Calculated properties

[LDA] Sc4Pd2Al (space group R-3m, #166), (0001) slab, 22.0 Å film: work function = 2.89 eV